Crystal & Space group & System & Theory & Result \\
\hline
SnCa$_6$SiO$_2$ & P4/mmm & P4/mmm order with 67% unlike pairs & mBEEF & ΔE relative to the Fm-3m configuration -2.297 meV atom⁻¹ \\
CTe2 & Cmce & at 3 GPa & r2SCAN+D3(BJ) & atomic volume 26.7 Å³ per atom \\
NiPtMoNb & Pmmm & - & DFT-PBEsol & atomic volume 14.4 Å³ per atom \\
magnesium titanium trioxide & Cmcm & - & AM05 & direction-averaged hole mass m$_h$ (harmonic mean) 0.757 m_e \\
Bi$_3$In$_3$Te$_5$Se & Cm & - & DFT (LDA) & theoretical band gap E$_g$ 0.46 eV \\
Au$_2$Fe$_3$ & P4/mmm & - & MACE-MPA-0 (machine-learned potential) & min. optical phonon freq. at Γ (imag. as negative) 40.48 cm-1 \\
Pt$_3$Ti$_3$Ge$_2$Si & Imm2 & +0.8% biaxial strain in the (001) plane & DFT-HSE06 & theoretical band gap E$_g$ 1.62 eV \\
C$_4$H$_6$O & C2/c & - & DD-RSH-CAM & theoretical band gap E$_g$ 8.15 eV \\
NiCo$_5$Ru$_4$ & P-6m2 & - & DFT-r2SCAN & density of states N(E) averaged over approximately E$_F$ ± 0.2 eV 0.890 states/eV per atom; spin polarisation near the Fermi level -24.39 %; largest local spin magnetic moment μ$_{spin}$ 1.967 μ_B \\
Mo$_6$AlNb & P4/mmm & +4.5% biaxial strain in the (001) plane & PET-OMat-S (machine-learned potential) & E$_{strain}$ 55.99 meV atom⁻¹; average in-plane stress (σ$_{xx}$ + σ$_{yy}$)/2 (tensile > 0) 11.97 GPa \\
Ag$_2$LaSrSi$_2$ & Pmma & - & TM & density of states N(E) averaged over approximately E$_F$ ± 0.4 eV 0.514 states/eV per atom \\
SnPb$_7$S$_6$Se$_2$ & C2/m & -1.5% biaxial strain in the (100) plane & GW (G₀W₀@r2SCAN) & theoretical band gap E$_g$ 0.24 eV \\
Pb$_5$S$_2$SeTe$_2$ & I4mm & - & DFT (LDA) & atomic volume 29.0 Å³ per atom \\
TaTi5C4 & P3m1 & - & DFT-PBEsol & theoretical band gap E$_g$ 0.00 eV \\
InPd$_2$ & C2/m & - & DFT-PBEsol & min. optical phonon freq. at Γ (imag. as negative) 91.99 cm-1 \\
AlZnZr$_2$ & Pmmm & - & DFT-r2SCAN & lattice parameter a 3.035 Å; b lattice parameter 4.016 Å; c-axis length 6.165 Å; density 6.074 g/cc; mean NN distance 2.947 Å \\